Within MACE-MPA-0 (machine-learned potential), CdNb2O6 (Pbcn) is found to have an energy of formation of -2.44 eV per atom. Within PBEsol, SrNiIn (Pnma, #62) is found to have an energy of formation of -0.25 eV per atom.